When HCOOH adsorbed on Ru(10-15) precovered with 8.9 O per nm² (1.35 nm² cell) is calculated with r2SCAN+rVV10//rev-vdW-DF2 (remark: the same calculation in rev-vdW-DF2 missed its lab check on clean surfaces; the search may have missed a lower arrangement of the layer), the binding energy to the surface (negative if bound) is -1.18 eV.
We ran rev-vdW-DF2//r2SCAN+rVV10 on acetic acid adsorbed on AlN(10-10), with one NH2 on each top Al and one H on each top N (coverage 1.08 per nm², intact) (remark: not checked against measurements; at best metastable, as a reacted form is lower in r2SCAN+rVV10) and found that its ΔE_ads (negative means binding) is -0.60 eV.
We ran optB88-vdW//rev-vdW-DF2 on SiH₄ on acac-precovered Mo(110) (1.7 acac/nm²) (1.75 nm² cell, acac: acetylacetonate) (remark: the same calculation in rev-vdW-DF2 missed its lab check on clean surfaces; the layer rearranges into a higher form than its reference, and a lower one may exist; an adsorbed state may be short-lived; it may split as it lands; the search may have missed a lower arrangement of the layer) and found that its binding energy to the surface (negative if bound) is -2.01 eV.
We ran optB88-vdW//rev-vdW-DF2 on TiBr₄ on CH₃-covered, Al-terminated Al₃Ti(110) (CH₃ coverage 7.1 nm⁻²) (1.4 nm² cell) (remark: the same calculation in rev-vdW-DF2 missed its lab check on clean surfaces; an adsorbed state may be short-lived; the layer has a lower arrangement that the search missed; the search may have missed a lower arrangement of the layer; the layer is metastable) and found that its binding energy to the surface (negative if bound) is -0.59 eV.
When O3 adsorbed on 4H-SiC(000-1), with one H on each top C atom (coverage 1.02 per nm², intact) is calculated with rev-vdW-DF2//r2SCAN+rVV10 (remark: not checked against measurements; the gap nearly closes, so it's sensitive to the cell and method), the ΔE_ads (negative means binding) is -0.58 eV.
We ran rev-vdW-DF2//r2SCAN+rVV10 on atomic N adsorbed on bare Ge(111), with adatoms and rest atoms (2×2) (coverage 0.60 per nm²) (remark: the same calculation in r2SCAN+rVV10 missed its lab check; a bond of the surface opens) and found that its ΔE_ads (negative means binding) is -3.92 eV and its adsorption energy relative to ½ N₂ is 1.24 eV.
We ran rev-vdW-DF2//r2SCAN+rVV10 on CoCp2 adsorbed on hydroxylated bixbyite In2O3(111), with 3.4 bridging OH per nm² (coverage 0.56 per nm², intact) (remark: not checked against measurements; the gap nearly closes, so it's sensitive to the cell and method) and found that its ΔE_ads (negative means binding) is -1.17 eV.
We ran RPBE//rev-vdW-DF2 on Al(dmap)I2 adsorbed on Al/Cu-terminated η2-CuAl(001) (axes b < c < a) (dmap: 1-dimethylamino-2-propoxide) (remark: the same calculation in rev-vdW-DF2 missed its lab check; some starts fell apart, so it may be short-lived) and found that its binding energy to the surface (negative if bound) is -0.72 eV and its formation energy, reference states Al(s), CH₄(g), H₂O(g), NH₃(g), HI(g) and H₂(g) is 1.65 eV.
We ran rev-vdW-DF2//r2SCAN+rVV10 on adsorbed NF₃ on the hydroxylated (001) surface of monoclinic HfO₂, with 7.6 bridging OH groups per nm² (coverage 0.95 per nm², intact) (remark: not checked against measurements; at best metastable, as a reacted form is lower in r2SCAN+rVV10) and found that its ΔE_ads (negative means binding) is -0.23 eV.
When SiH₃N(CH₃)₂/TaSi₂(101̄2) (Si-terminated, Si precoverage 11.8 nm⁻²) (1.53 nm² cell) is calculated with rev-vdW-DF2 (remark: this method missed its lab check on clean surfaces), the binding energy to the surface (negative if bound) is -1.08 eV.
When NO adsorbed on Rh(111) precovered with 9.9 CO per nm² (1.01 nm² cell) is calculated with optB88-vdW//rev-vdW-DF2 (remark: the same calculation in rev-vdW-DF2 missed its lab check on clean surfaces), the binding energy to the surface (negative if bound) is -2.09 eV and the change in adsorption energy relative to the clean surface (positive = weaker binding) is 0.52 eV.
When cyclo[C(CH₂)CHCHCHCH] on D0₂₃ ZrAl₃(110) with Al termination is calculated with optB88-vdW//rev-vdW-DF2 (remark: the same calculation in rev-vdW-DF2 missed its lab check), the binding energy to the surface (negative if bound) is -1.96 eV and the formation energy relative to CH₄(g) and H₂(g) is 5.81 eV.